Within DFT (r2SCAN), a (100)-oriented Ta₂Pr₂O₇Cl₂ surface (C2/m) (outermost layer Cl (out of OCl), subsurface Pr, O (out of OCl) and O) (remark: 4f levels left out) is found to have a mean of the two principal surface stresses (tension positive) of 1.0 N/m.
Within r²SCAN with HSE06 band edges, a C atom occupying an As lattice site in sodium arsenide (Na₃As) (P6₃/mmc) is found to have a no. of unpaired e⁻ (charge +2) of 1, a no. of unpaired e⁻ (charge +1) of 2 and a no. of unpaired e⁻ (charge 0) of 1.
Within DFT (r2SCAN), a self-trapped hole in Ag2SnGeS4 (Pmn21) (remark: no self-trapped carrier was found) is found to have a self-trapping energy of 0.00 eV.
O on N's site next to a vacancy of N in wurtzite GaN (P63mc) was studied in DFT (r2SCAN), where its (+4/+2) charge transition level above the VBM equals -0.55 eV, its (+2/+1) charge transition level above the VBM equals 1.82 eV and its (+1/0) charge transition level above the VBM equals 1.97 eV.
A Cl–vacancy defect pair (Cl_{Se}–V_{Se}) in 2H-WSe₂ (P6₃/mmc) was studied in hybrid DFT (HSE06), where its binding energy Eb ((Cl_{Se}-V_{Se})• from Cl_{Se}• + V_{Se}×, energy released on pairing) equals 0.14 eV, its binding energy Eb ((Cl_{Se}-V_{Se})× from Cl_{Se}• + V_{Se}′, energy released on pairing) equals 0.68 eV and its binding energy Eb ((Cl_{Se}-V_{Se})′ from Cl_{Se}× + V_{Se}′, energy released on pairing) equals 0.72 eV.
Within DFT (r2SCAN), an Al–B defect pair (Al_{Si}–B_{Si}) in quartz (SiO₂) (P3₂21) (remark: the host may rearrange around Al_Si–B_Si(0)) is found to have a binding energy Eb ((Al_{Si}-B_{Si})× from Al_{Si}× + B_{Si}×, energy released on pairing) of 0.66 eV.
a (011̄2)-oriented intermetallic Ca₂RhZn₃ surface (R3̄m) (outermost layer a half layer of Zn, subsurface Ca) was studied in DFT (r2SCAN), where its Δz of surface Zn (positive away from the slab center) equals -0.31 Å.
lanthanum nitride (La₂N) (P3̄m1) was studied in r²SCAN+rVV10, where its area-normalized exfoliation energy equals 85.8 meV/Å^2, its E_exfoliation equals 339 meV atom⁻¹, its monolayer DOS at EF equals 1.05 per eV per atom, its single-layer work function Φ equals 3.65 eV and its layer thickness d (between outermost atomic centres) equals 2.78 Å.